Compound & Symmetry & Method & Optical dielectric constant (real part, 633 nm) & Imaginary part of the dielectric constant at a wavelength of 633 nm \\
\hline
tetragonal SnIrBaGe$_2$ & I4mm & DFT (r2SCAN) & -2.8 & 11 \\